{"formula": "α-quartz silica", "case": "C_O-As_Si associate, net spin 0 μB at charge +1 and 1 μB at charge 0", "xc": "r2SCAN + one-dimensional multiphonon theory with HSE06 coupling", "remark": "it has rearranged away from the named sites; the same atoms are lower as another defect; depends on where the coupling is taken; such values missed their lab check badly, and real capture can be far faster", "hole trapping cross-section at 300 K, direct multiphonon mechanism, trap charge 0 before capture [cm²]": 3.5e-18}
{"formula": "hydroxylated m-HfO2(-111) slab with 2.3 singly coordinated and 2.3 bridge-bonded OH groups per nm² of surface", "case": "surface Hf atom (bonded to 6 O and H; 1.6 Å below the adsorbate-free surface's top heavy atom; one of 2 alike) beside intact adsorbed BH3, coverage 0.76 per nm²", "xc": "HSE06 ΔSCF on r2SCAN+rVV10 geometries", "remark": "its lab check passed, but had no case like this; its calibration, in a metal, may not carry over; less sure for a transition metal in a compound", "E_B(Hf 4f7/2) (adsorbate-free surface E_vac = 0, calibrated to one experimental line) [eV]": 21.60}
{"formula": "Si3N4 on Si(001)", "case": "N atom (bonded to 3 Si at 1.71 to 1.79 Å; 4.9 Å from the defect's centre; 0.2 Å into the amorphous Si3N4 from the interface) at interstitial H (charge -1; 0.8 Å into the Si from the interface) in a stack", "xc": "PBEsol ΔSCF on HSE06 geometries", "remark": "atoms' shifts narrowly missed their lab check; one small model of the interface", "N 1s binding energy shift relative to the average inside the defect-free amorphous Si3N4 [eV]": -0.67, "initial-state part of ΔE_B(N 1s) w.r.t. the mean E_B of interior sites in amorphous Si3N4 with the defect absent [eV]": -0.31, "final-state contribution to the N 1s core-level shift relative to the mean line inside defect-free amorphous Si3N4 [eV]": -0.36}
{"formula": "initially bare rutile GeO2(110) surface at HCl coverage of 2.8 nm⁻²", "case": "1.07 nm² cell", "xc": "r2SCAN+rVV10", "remark": "from a provisional projection; sensitive to the slab's thickness", "mean ICOHP for H-O pairs where the added H binds to 1 O [eV]": -8.82, "mean ICOBI per H–O bond, added H with 1 O neighbors": 0.72}